tetragonal O$_{6}$RuSr$_{2}$Zr (space group P4/mmm) by DFT-PBEsol (remark: not the ground state) -> net magnetization 0.1 μB/atom
orthorhombic FeSe (space group Cmme) by DFT (LDA) -> net magnetization 0.0 μB/atom
V2GeO4F2 (space group Pnma) by DFT-PBEsol -> net magnetization 0.4 μB/atom
orthorhombic Ni$_{2}$O$_{5}$Sr$_{3}$ (space group Immm), under biaxial strain of +1.2% in the (100) plane by PBE+U -> net magnetization 0.2 μB/atom
monoclinic CaLaO$_{7}$V$_{3}$ (space group P2$_{1}$) by DFT-r2SCAN -> net magnetization 0.5 μB/atom
rhombohedral BiCrO$_{6}$Rh$_{2}$ (space group R3) by PBE+U -> net magnetization 0.3 μB/atom
monoclinic NbO$_{8}$V$_{2}$W (space group P2/m), -0.75% uniaxial deformation along [100] by DFT-PBE -> net magnetization 0.3 μB/atom
FePtPdNi (space group Pmmm) by WC -> net magnetization 1.2 μB/atom
orthorhombic F$_{10}$KMn$_{2}$Rb (space group Pmc2$_{1}$) by DFT-r2SCAN -> net magnetization 0.4 μB/atom
orthorhombic BaCo$_{4}$InO$_{7}$ (space group Cmc2$_{1}$) by DFT-r2SCAN -> net magnetization 0.1 μB/atom
tetragonal CrN$_{2}$Zr (space group P4/mmm), at the lattice parameters of ZrTiN$_{2}$ by PW91 -> net magnetization 0.7 μB/atom
Rb4CoNi3F12 (space group R-3m) by PBE+U -> net magnetization 0.1 μB/atom
monoclinic Co$_{2}$PtRh (space group P2/m) by DFT-PBE -> net magnetization 1.2 μB/atom
MnPd5Ni6 (space group P4/mmm) by DFT-PBEsol -> net magnetization 0.7 μB/atom
tetragonal AlAsCo$_{2}$La$_{2}$ (space group P4mm) by DFT-PBEsol -> net magnetization 0.1 μB/atom
monoclinic CrN$_{4}$Zr$_{3}$ (space group C2/m), P = 10 GPa by DFT-PBEsol -> net magnetization 0.0 μB/atom
Sr2TiRuO6 (space group I4/m), on the lattice of Sr2HfRuO6 by DFT-HSE06 -> net magnetization 0.2 μB/atom
tetragonal Mn$_{6}$N$_{2}$PtRu (space group P4/mmm), +1.5% biaxial strain in (001), no Poisson relaxation by DFT-PBEsol (remark: doubtful) -> net magnetization 1.1 μB/atom
LaFe3B4O12 (space group R32) by DFT-HSE06 (remark: not the ground state) -> net magnetization 0.8 μB/atom
Re2 S3 Te1 (space group No. 156) by PBE+D3(BJ) -> net magnetization 0.1 μB/atom
clinopyroxene CaCoO$_{6}$Si$_{2}$, magnetic ordering: ferromagnetic by PBEsol+U -> net magnetization 0.3 μB/atom
trigonal CoCuPt (space group P3m1), under biaxial strain of +4.5% in the (0001) plane by DFT-PBE -> net magnetization 0.7 μB/atom
trigonal AuFeTe$_{2}$ (space group P$\bar{3}$m1) by LDA (VWN) -> net magnetization 0.0 μB/atom
monoclinic As$_{2}$Br$_{2}$MnV (space group Pm), sheared by +4.5% between the [010] and [001] axes by DFT-PBEsol -> net magnetization 0.7 μB/atom